We ran DFT-PBEsol on randomly distributed Al vacancies in Pt2Al3 in No. 164 (6.0 per 100 lattice sites, or 10% of the Al sites) and found that its root-mean-square displacement of the atoms from their lattice sites is 0.10 Å and its largest principal strain against the perfect crystal at equal volume (in any cell, uncertain by up to 2 points) is 1.1 %.
We ran DFT-PBEsol on randomly placed P atoms on Si sites in TiSi2 in Fddd (2.9 per 100 lattice sites, or 4% of the Si sites) and found that its root-mean-square displacement of the atoms from their lattice sites is 0.03 Å and its largest principal strain against the perfect crystal at equal volume (in any cell, uncertain by up to 2 points) is 0.2 %.
We ran DFT-PBEsol on a random distribution of interstitial hydrogen in RuAl in No. 221 (11.8 per 100 lattice sites) and found that its root-mean-square displacement of the atoms from their lattice sites is 0.07 Å, its largest principal strain against the perfect crystal at equal volume (in any cell, uncertain by up to 2 points) is 0.2 %, its mean number of Al neighbors of an interstitial is 2 and its mean number of Ru neighbors of an interstitial is 2.
We ran DFT-PBEsol on Zr randomly substituted for Al in Al3Zr in No. 139 (D023 structure, 12.0 per 100 lattice sites, or 16% of the Al sites) and found that its root-mean-square displacement of the atoms from their lattice sites is 0.13 Å and its largest principal strain against the perfect crystal at equal volume (in any cell, uncertain by up to 2 points) is 2.2 %.
We ran DFT-PBEsol on randomly placed Al atoms on Ta sites in TaN in Fm-3m (5.8 per 100 lattice sites, or 12% of the Ta sites) (remark: the perfect host distorts too; part may come from the host's own distortion) and found that its root-mean-square displacement of the atoms from their lattice sites is 0.16 Å and its largest principal strain against the perfect crystal at equal volume (in any cell, uncertain by up to 2 points) is 1.7 %.
We ran DFT-PBEsol on atomic site-swapping disorder in VSi2 in No. 180 (long-range order parameter 0.76, where 1 is ordered and 0 random) and found that its root-mean-square displacement of the atoms from their lattice sites is 0.20 Å and its largest principal strain against the perfect crystal at equal volume (in any cell, uncertain by up to 2 points) is 1.1 %.
We ran DFT-PBEsol on randomly placed Si atoms on Ni sites in NiSi2 in Fm-3m (5.8 per 100 lattice sites, or 17% of the Ni sites) (remark: a cell changed shape, which a film might not allow) and found that its root-mean-square displacement of the atoms from their lattice sites is 0.15 Å and its largest principal strain against the perfect crystal at equal volume (in any cell, uncertain by up to 2 points) is 4.1 %.
We ran DFT-PBEsol on randomly placed Pt atoms on Al sites in PtAl in P213 (6.2 per 100 lattice sites, or 12% of the Al sites) and found that its root-mean-square displacement of the atoms from their lattice sites is 0.14 Å and its largest principal strain against the perfect crystal at equal volume (in any cell, uncertain by up to 2 points) is 1.0 %.
We ran DFT-PBEsol on O randomly substituted for C in WC in No. 187 (2.9 per 100 lattice sites, or 6% of the C sites) and found that its root-mean-square displacement of the atoms from their lattice sites is 0.01 Å and its largest principal strain against the perfect crystal at equal volume (in any cell, uncertain by up to 2 points) is 0.1 %.
When atomic site-swapping disorder in Cr3Si in No. 223 (long-range order parameter 0.75, where 1 is ordered and 0 random) is calculated with DFT-PBEsol, the root-mean-square displacement of the atoms from their lattice sites is 0.03 Å and the largest principal strain against the perfect crystal at equal volume (in any cell, uncertain by up to 2 points) is 0.1 %.
We ran DFT-PBEsol on randomly placed interstitial O atoms in TiAl in P4/mmm (2.9 per 100 lattice sites) and found that its root-mean-square displacement of the atoms from their lattice sites is 0.06 Å, its largest principal strain against the perfect crystal at equal volume (in any cell, uncertain by up to 2 points) is 0.3 %, its mean number of Al neighbors of an interstitial is 1.3 and its mean number of Ti neighbors of an interstitial is 4.
When randomly distributed Ti vacancies in TiSi in No. 62 (12.0 per 100 lattice sites, or 24% of the Ti sites) is calculated with DFT-PBEsol, the root-mean-square displacement of the atoms from their lattice sites is 0.17 Å and the largest principal strain against the perfect crystal at equal volume (in any cell, uncertain by up to 2 points) is 1.4 %.
We ran DFT-PBEsol on randomly placed Si atoms on Rh sites in Rh in Fm-3m (5.8 per 100 lattice sites) and found that its root-mean-square displacement of the atoms from their lattice sites is 0.04 Å and its largest principal strain against the perfect crystal at equal volume (in any cell, uncertain by up to 2 points) is 0.2 %.
We ran DFT-PBEsol on randomly distributed N vacancies in W2N in No. 141 (3.1 per 100 lattice sites, or 9% of the N sites) and found that its root-mean-square displacement of the atoms from their lattice sites is 0.07 Å and its largest principal strain against the perfect crystal at equal volume (in any cell, uncertain by up to 2 points) is 1.3 %.
We ran DFT-PBEsol on a random distribution of interstitial oxygen in Al3Ti in No. 139 (D022 structure, 6.2 per 100 lattice sites) and found that its root-mean-square displacement of the atoms from their lattice sites is 0.13 Å, its largest principal strain against the perfect crystal at equal volume (in any cell, uncertain by up to 2 points) is 0.8 %, its mean number of Al neighbors of an interstitial is 2.6 and its mean number of Ti neighbors of an interstitial is 2.
When randomly placed interstitial O atoms in Ta in Im-3m (3.0 per 100 lattice sites) is calculated with DFT-PBEsol, the root-mean-square displacement of the atoms from their lattice sites is 0.11 Å, the largest principal strain against the perfect crystal at equal volume (in any cell, uncertain by up to 2 points) is 0.5 % and the mean number of Ta neighbors of an interstitial is 6.
When randomly placed B atoms on N sites in Ta2N in P-3m1 (12.1 per 100 lattice sites, or 36% of the N sites) is calculated with DFT-PBEsol, the root-mean-square displacement of the atoms from their lattice sites is 0.03 Å and the largest principal strain against the perfect crystal at equal volume (in any cell, uncertain by up to 2 points) is 0.8 %.
When a random distribution of interstitial oxygen in Ru2Al3 in No. 139 (3.0 per 100 lattice sites) is calculated with DFT-PBEsol, the root-mean-square displacement of the atoms from their lattice sites is 0.12 Å, the largest principal strain against the perfect crystal at equal volume (in any cell, uncertain by up to 2 points) is 2.2 %, the mean number of Al neighbors of an interstitial is 3.1 and the mean number of Ru neighbors of an interstitial is 1.
When Ca randomly substituted for Al in Al2Ca in No. 227 (5.9 per 100 lattice sites, or 9% of the Al sites) is calculated with DFT-PBEsol, the root-mean-square displacement of the atoms from their lattice sites is 0.12 Å and the largest principal strain against the perfect crystal at equal volume (in any cell, uncertain by up to 2 points) is 0.2 %.
We ran DFT-PBEsol on atomic site-swapping disorder in CuAl in No. 12 (long-range order parameter 0.00, where 1 is ordered and 0 random) (remark: the lattice partly rebuilt itself on relaxing; a cell changed shape, which a film might not allow; not fully relaxed) and found that its root-mean-square displacement of the atoms from their lattice sites is 0.86 Å and its largest principal strain against the perfect crystal at equal volume (in any cell, uncertain by up to 2 points) is 6.1 %.
We ran DFT-PBEsol on randomly placed Cl atoms on N sites in HfN in Fm-3m (2.9 per 100 lattice sites, or 6% of the N sites) and found that its root-mean-square displacement of the atoms from their lattice sites is 0.10 Å and its largest principal strain against the perfect crystal at equal volume (in any cell, uncertain by up to 2 points) is 0.3 %.
When atomic site-swapping disorder in MoSi2 in No. 139 (long-range order parameter 0.90, where 1 is ordered and 0 random) is calculated with DFT-PBEsol, the root-mean-square displacement of the atoms from their lattice sites is 0.13 Å and the largest principal strain against the perfect crystal at equal volume (in any cell, uncertain by up to 2 points) is 0.4 %.
When randomly distributed Al vacancies in Al3Nb in No. 139 (D022 structure, 6.2 per 100 lattice sites, or 8% of the Al sites) is calculated with DFT-PBEsol, the root-mean-square displacement of the atoms from their lattice sites is 0.12 Å and the largest principal strain against the perfect crystal at equal volume (in any cell, uncertain by up to 2 points) is 1.8 %.
When atomic site-swapping disorder in IrAl in No. 221 (long-range order parameter 0.51, where 1 is ordered and 0 random) is calculated with DFT-PBEsol (remark: the lattice partly rebuilt itself on relaxing; a cell changed shape, which a film might not allow; not fully relaxed), the root-mean-square displacement of the atoms from their lattice sites is 0.39 Å and the largest principal strain against the perfect crystal at equal volume (in any cell, uncertain by up to 2 points) is 10.6 %.
When a random distribution of interstitial carbon in WSi2 in No. 139 (12.2 per 100 lattice sites) is calculated with DFT-PBEsol (remark: the interstitials may not be on their most stable site; a cell changed shape, which a film might not allow), the root-mean-square displacement of the atoms from their lattice sites is 0.27 Å, the largest principal strain against the perfect crystal at equal volume (in any cell, uncertain by up to 2 points) is 4.3 %, the mean number of Si neighbors of an interstitial is 3 and the mean number of W neighbors of an interstitial is 1.9.
We ran DFT-PBEsol on antisite disorder in NiSi in Pnma (long-range order parameter 0.90, where 1 is ordered and 0 random) and found that its root-mean-square displacement of the atoms from their lattice sites is 0.16 Å and its largest principal strain against the perfect crystal at equal volume (in any cell, uncertain by up to 2 points) is 1.7 %.
We ran DFT-PBEsol on randomly distributed Hf vacancies in Al3Hf in No. 139 (D022 structure, 6.2 per 100 lattice sites, or 25% of the Hf sites) and found that its root-mean-square displacement of the atoms from their lattice sites is 0.11 Å and its largest principal strain against the perfect crystal at equal volume (in any cell, uncertain by up to 2 points) is 0.7 %.
We ran DFT-PBEsol on Al randomly substituted for Mo in Al8Mo3 in No. 12 (6.1 per 100 lattice sites, or 22% of the Mo sites) and found that its root-mean-square displacement of the atoms from their lattice sites is 0.15 Å and its largest principal strain against the perfect crystal at equal volume (in any cell, uncertain by up to 2 points) is 2.3 %.
When randomly placed interstitial C atoms in Cu in Fm-3m (12.0 per 100 lattice sites) is calculated with DFT-PBEsol, the root-mean-square displacement of the atoms from their lattice sites is 0.12 Å, the largest principal strain against the perfect crystal at equal volume (in any cell, uncertain by up to 2 points) is 0.4 % and the mean number of Cu neighbors of an interstitial is 6.
We ran DFT-PBEsol on Mo randomly substituted for Al in Mo3Al in No. 223 (3.1 per 100 lattice sites, or 12% of the Al sites) and found that its root-mean-square displacement of the atoms from their lattice sites is 0.01 Å and its largest principal strain against the perfect crystal at equal volume (in any cell, uncertain by up to 2 points) is 0.1 %.
When Ir randomly substituted for Al in Al3Ir in No. 194 (6.2 per 100 lattice sites, or 8% of the Al sites) is calculated with DFT-PBEsol (remark: the perfect host distorts too; many defects may have changed form on relaxing), the root-mean-square displacement of the atoms from their lattice sites is 0.33 Å and the largest principal strain against the perfect crystal at equal volume (in any cell, uncertain by up to 2 points) is 1.7 %.
We ran DFT-PBEsol on Si randomly substituted for Ta in TaSi2 in No. 180 (5.8 per 100 lattice sites, or 17% of the Ta sites) (remark: many defects may have changed form on relaxing) and found that its root-mean-square displacement of the atoms from their lattice sites is 0.20 Å and its largest principal strain against the perfect crystal at equal volume (in any cell, uncertain by up to 2 points) is 0.7 %.